Simulation summary

compound & case & theory & remark & (+1/0) charge transition level above the VBM of ZnO [eV] \\
\hline
N on O's site with added H near the interface of amorphous Al2O3 on ZnO(11-20) & 2.3 Å into the ZnO from interface 1 & r²SCAN & one site in one model; the passivant doesn't stay bonded at the defect; the same calculation in HSE06 missed its lab check & 0.23 \\